Computed values

RbNaFe2Br8 (space group C2/m) was studied in r2SCAN+U+rVV10, where its average iron spin moment with its induced spin polarisation included equals 5 μ_B.

Cr2Zn9Ga3 (space group P-3m1) was studied in r²SCAN, where its average chromium spin moment with its induced spin polarisation included equals 2.09 μ_B.

Within r²SCAN, NiRuSe4 (space group P21/c) is found to have an average nickel spin moment with its induced spin polarisation included of 1.72 μ_B.

Within r²SCAN, La2MgMnSe5 (space group Cmc21) is found to have an average manganese spin moment with its induced spin polarisation included of 4.91 μ_B.

Sc2ZnSn (space group P4/mmm) was studied in r²SCAN, where its average scandium spin moment with its induced spin polarisation included equals 0.48 μ_B.

Within r2SCAN+U, CuZn2Ta2O8 (space group C2/c) is found to have an average copper spin moment with its induced spin polarisation included of 1 μ_B.

Within r2SCAN+U, BaMn(PO4)2 (space group P-3) is found to have an average manganese spin moment with its induced spin polarisation included of 3 μ_B.

Within r2SCAN+U, Ca2YWO6 (space group C2/m) is found to have an average tungsten spin moment with its induced spin polarisation included of 1 μ_B.

CsHgPd2F8 (space group P-1) was studied in r²SCAN, where its average palladium spin moment with its induced spin polarisation included equals 0.50 μ_B.

YSc2Rh (space group Pnma) was studied in r²SCAN, where its average scandium spin moment with its induced spin polarisation included equals 0.28 μ_B.

BaCu(CO3)2 (space group P-1) was studied in r2SCAN+U, where its average copper spin moment with its induced spin polarisation included equals 1 μ_B.

Within r²SCAN, SrAg2RuF8 (space group P2/m) is found to have an average ruthenium spin moment with its induced spin polarisation included of 2 μ_B.

Within r²SCAN, Ba3Fe2HfO9 (space group P-3m1) is found to have an average iron spin moment with its induced spin polarisation included of 3.98 μ_B.

Within r²SCAN, V2MnFe (space group Fm-3m) (remark: may be wrong, to judge by measurements) is found to have an average vanadium spin moment with its induced spin polarisation included of 2.18 μ_B, an average manganese spin moment with its induced spin polarisation included of 2.84 μ_B and an average iron spin moment with its induced spin polarisation included of 2.51 μ_B.

Within r2SCAN+U+rVV10, RbTi2Br6 (space group C2/m) is found to have an average titanium spin moment with its induced spin polarisation included of 1.5 μ_B.

Within r2SCAN+U, CaNiH3BP2O10 (space group C2/c) is found to have an average nickel spin moment with its induced spin polarisation included of 2 μ_B.